Compound & System & Theory & Remark & Base-10 logarithm of the unimolecular rate constant from the adsorbed state in s⁻¹ at 250 °C \\
\hline
amorphous SiO$_{2}$ with 4.1×10¹⁴ OH/cm² & reaction [C2H3O2]* + HfCl4 → Cl* + [C2H3O2]HfCl3 at a full inhibitor layer of acetic acid (bound by AcOH + OH* → C2H3O2* + H2O; 3.4 per nm²), less one molecule per cell,, surface cell area 1.45 nm², p = 10 Pa & transition-state theory on optB88-vdW//r²SCAN+rVV10 & not checked against measurements; one patch of a glass that a learned potential made; the slab has a lower form; with estimated vibrations & -0.5 \\
a-Si$_{3}$N$_{4}$ with 4.3 NH$_{2}$/nm² and 4.3 NH/nm² & reaction SiMe3(NHSiMe3) → hmds* + H* (by N-H scission, opening one of the surface's Si-N bonds; SiMe3(NHSiMe3) = hexamethyldisilazane), surface cell area 1.16 nm², p = 10 Pa & transition-state theory on optB88-vdW//r²SCAN+rVV10 & r2SCAN+rVV10 missed its lab check on sticking probabilities; its edge-sharing tetrahedra may be unusually reactive; one patch of a glass that a learned potential made; the saddle covers only part of the step; the slab has a lower form; with estimated vibrations & -9.0 \\